Pd2ZrSn in Fm-3m was studied in DFT-r2SCAN, where its cohesive energy equals 5.02 eV per atom.
Sr₂(VO)₃(SeO₃)₅ in Pnma, No. 62 was studied in DFT-r2SCAN, where its cohesive energy equals 4.75 eV per atom.
indium trichloride in C2/m, No. 12 was studied in DFT-r2SCAN, where its cohesive energy equals 2.97 eV per atom. As measured, InCl3 (C2/m) has a cohesive energy of 2.92 eV per atom (heats of formation).
CsSc(SeO3)2 in Pnma was studied in DFT-r2SCAN, where its cohesive energy equals 4.57 eV per atom.
antifluorite disodium telluride was studied in DFT-r2SCAN, where its cohesive energy equals 2.60 eV per atom. When it is measured, the cohesive energy is 2.52 eV per atom (heats of formation).
body-centered cubic metallic lithium was studied in DFT-r2SCAN, where its cohesive energy equals 1.58 eV per atom. In experiments on it, the cohesive energy is 158 kJ/mol (atomization enthalpy at 0 K).
orthorhombic silicon(IV) sulfide (r2SCAN+rVV10 optimized structure) was studied in RPA, where its cohesive energy equals 4.09 eV per atom. Measurements on SiS2 (Ibam) find a cohesive energy of 4.21 eV per atom (heats of formation).
Within r²SCAN+rVV10, CaZn2N2 in P-3m1 is found to have a cohesive energy of 3.63 eV per atom.
Within DFT-r2SCAN, alpha-tetraphosphorus trisulfide in Pnma, No. 62 is found to have a cohesive energy of 3.37 eV per atom.
Within AFQMC, wurtzite CdS in P63mc (on the r2SCAN+rVV10 structure) is found to have a cohesive energy of 2.87 eV per atom. In experiments on it, the cohesive energy is 538 kJ/mol (heats of formation).
Within r²SCAN+rVV10, Hg₃AsS₄Br in P6₃mc, No. 186 is found to have a cohesive energy of 2.40 eV per atom.
Within DFT-r2SCAN, rock-salt HfC in Fm-3m is found to have a cohesive energy of 8.12 eV per atom. As measured, it has a cohesive energy of 1510 kJ/mol, or 7.825 eV per atom (B1).
ThS in Fm-3m was studied in r²SCAN+rVV10, where its cohesive energy equals 6.79 eV per atom. In experiments on it, the cohesive energy is 6.55 eV per atom (heat of atomization).
NaYbS₂ in R3̄m, No. 166 was studied in DFT-r2SCAN, where its cohesive energy equals 4.16 eV per atom.
Within r²SCAN+rVV10, MnGa₄ in Im3̄m, No. 229 is found to have a cohesive energy of 3.26 eV per atom.
NaSc(SeO₃)₂ in Pnma, No. 62 was studied in DFT-r2SCAN, where its cohesive energy equals 4.57 eV per atom.
CePt in Cmcm, No. 63 was studied in r²SCAN+rVV10, where its cohesive energy equals 6.38 eV per atom.
TiP-type molybdenum monocarbide was studied in DFT-r2SCAN, where its cohesive energy equals 6.54 eV per atom.
Within r²SCAN+rVV10, lithium yttrium fluoride in I4₁/a, No. 88 is found to have a cohesive energy of 5.68 eV per atom.
Within DFT-r2SCAN, KAsSe₂ in Cc, No. 9 is found to have a cohesive energy of 2.92 eV per atom.
chalcopyrite magnesium silicon diphosphide was studied in r²SCAN+rVV10, where its cohesive energy equals 3.95 eV per atom.
CsYCdSe₃ in Cmcm, No. 63 was studied in DFT-r2SCAN, where its cohesive energy equals 3.86 eV per atom.
Within DFT-r2SCAN, TlInP₂Se₆ in P1̄, No. 2 is found to have a cohesive energy of 3.03 eV per atom.
Within RPA, beta-NbPt₃ (r2SCAN-optimized structure) is found to have a cohesive energy of 6.65 eV per atom.